Computed values

ωB97X-D3(BJ) predicts that the homogeneous gas-phase protolytic reaction between WO2Cl2 and HBr producing WO2BrCl and HCl has a length of the newly formed W–Br bond in the first product of 2.39 Å, a BO_Mayer(W–Br) of the new bond in product 1 of 1.09, a Hirshfeld charge of W in the first product of 0.75 e, an interatomic distance R(H-Cl) of the newly created bond in the second product of 1.28 Å and a BO_Mayer(H–Cl) of the new bond in product 2 of 0.99. ωB97X-D3(BJ) predicts that the homogeneous gas reaction in which WBr5 and GeH4 swap ligands to yield WHBr4 and GeH3Br has a R_W–Br (reacting bond in reactant 1) of 2.39 Å, a MBO(W–Br) for the reacting bond in the first reactant of 1.20, a Hirshfeld charge of W in the first reactant of 0.39 e, a separation between the Ge and H atoms of the second reactant's reacting bond of 1.53 Å, a Mayer bond order of the reacting Ge-H bond in the second reactant of 0.96 and a Hirshfeld charge of the germanium atom in the second reactant of 0.24 e.